GGA-PBEsol predicts that Ga$_{3}$NPAs [P3m1] has a formation enthalpy of -0.18 eV per atom.